Computed values

According to DFT-r2SCAN, phenacite-type germanium(IV) nitride (+1.6% [0001] uniaxial strain) has an E(ε) − E(0) of 3.796 meV per atom and a tension-positive uniaxial stress of 6.085 GPa.

According to PBE+U, AuPd₃Eu₂Si₄ (P4̄m2) has a magnetic moment per atom of 0.00 μB/atom.

According to DFT-PBE, Pb₂Au₆NiK₄ (R3̄m) has a largest single-site spin moment (m_max) of 0.000 μB.

According to DFT-PBE, RhRu (C2/m) ((100) biaxial strain, ε = +1.6%) has a volume of 14.2 Å³/atom.

At the WC level, alpha-soda ash ((0001) biaxial strain, ε = +1.5%) shows a m_h* (harmonic average over directions) of 2.181 m_0.

At the PET-MAD-S 1.6 (machine-learned potential) level, Ga₂Te₃ (digallium tritelluride) (Cc) shows a volume of 32.0 Å³/atom.

According to PW91, AsAlO3 (R3m) (at 6 GPa) has an electron effective mass of 0.70 m_0.

At the WC level, Fe4N (Pm-3m) shows an average DOS within approximately ±0.2 eV of the Fermi level of 1.091 states/eV per atom, a spin polarisation near the Fermi level of -27.15 % and a largest single-site spin moment (m_max) of 2.877 μB. In experiments on it, the ordered moment is 2.98 μB (γ' antiperovskite, for Fe, corner site Fe I).

At the PBE+D3(BJ) level, Pt2S2SeTe (Cm) (-1% uniaxial strain along [010]) shows a theoretical bandgap energy of 0.00 eV.

According to DFT (LDA), NiCoFe₄ (Pm) has a magnetic moment per atom of 2.01 μB/atom.

At the DFT-PBEsol level, Si₃C₂Ge (Cm) shows a cell parameter a of 14.54 Å, a lattice parameter b of 3.133 Å, a c-axis length of 7.005 Å, a theoretical density of 3.860 g/cm³, a mean nearest-neighbour distance of 1.976 Å and a β (conventional cell) of 102.8 deg.

At the PW91 level, Zn₂AsF (R3m) shows a theoretical bandgap energy of 0.00 eV.

At the DFT (LDA) level, Ni₂HfSi₂ (I4/mmm) (remark: doubtful: it includes the strain energy of another functional's geometry) shows a heat of formation of -0.82 eV/atom.

At the DFT-PBE level, Ga₂YLaO₆ (P3̄m1) shows a theoretical bandgap energy of 2.51 eV.

According to r2SCAN+D3(BJ), hexagonal La2O3 (P-3m1) (+2% uniaxial strain along [0001], other dimensions held) (remark: doubtful) has a m_h* (harmonic average over directions) of 2.027 m_0.

According to GW (G0W0 from LDA), SnZrO₄ (Cmmm) ((010) biaxial strain, ε = -3%) has a theoretical bandgap energy of 4.45 eV.